DFT results

[rev-vdW-DF2] WV3SeTe7 (Pm): formation energy = -0.3 eV atom⁻¹